Computed values

Ca4Sb2O(001) on CdO(100) by r2SCAN+rVV10 -> separation work 1.13 J/m2, minimum atom–atom distance between film and substrate 2.27 Å, interface dipole (ID) -0.0363 eV
Pt3Ge(112) on Ga2AsP(100) [zincblende (110)] by r2SCAN+rVV10 -> minimum atom–atom distance between film and substrate 2.27 Å, interface dipole (ID) 0.0534 eV
C2/c BiVO4(010) on R-3m Sb2Te3(0001) by r2SCAN+rVV10 with HSE06 band edges -> VBO (film − the substrate) -2.76 eV, CBO (film − the substrate) 0.171 eV
CrB(010) on Cu(100), lattice match 3 by r2SCAN+rVV10 -> separation work 3.57 J/m2, minimum atom–atom distance between film and substrate 1.97 Å, contact potential 0.408 eV
K3OI(100) on CaS(100), lattice match 2 by r2SCAN+rVV10 -> separation work 0.597 J/m2, minimum atom–atom distance between film and substrate 2.24 Å, interface dipole (ID) -2.22 eV
NbRu(110) on Na3As(0001) by r2SCAN+rVV10 (remark: this method failed a lab check: work of separation) -> separation work 1.22 J/m2
BaF2(110) on TiO2(110) [P4_2/mnm] by r2SCAN+rVV10 -> separation work 0.550 J/m2, minimum atom–atom distance between film and substrate 1.87 Å, interface dipole (ID) -1.58 eV
Cr(110) on C-ended Ti3AlC(111) by r2SCAN+rVV10 -> ideal work of separation (W_sep) 4.77 J/m2, work of adhesion (limited to the metal's work of cohesion) 4.77 J/m2, Young's contact angle 58.5 degrees, equilibrium interface separation deq 1.18 Å
GaSb(110) on ZnPtF6(01-12) by r2SCAN+rVV10 -> separation work 0.417 J/m2, minimum atom–atom distance between film and substrate 1.81 Å, interface dipole (ID) -2.37 eV
amorphous SiO2/HfO2 stack with a layer of tin oxide by r2SCAN (remark: a learned potential made the glass) -> Vth shift -0.005 V, added thickness 2.79 Å, relative energy per cation (crystalline oxide = 0) 0.857 eV
Sb2S3(100) on BaCu2O2(001) by r2SCAN+rVV10 -> separation work 0.688 J/m2, minimum atom–atom distance between film and substrate 2.03 Å, interface dipole (ID) 1.62 eV
P4/mmm MnAl(201) on Cmce BaSiN2(010) by r2SCAN+rVV10 with HSE06 band edges (remark: this method failed a lab check: a barrier's change between two metals on one substrate) -> electron injection barrier 1.88 eV, hole injection barrier 2.26 eV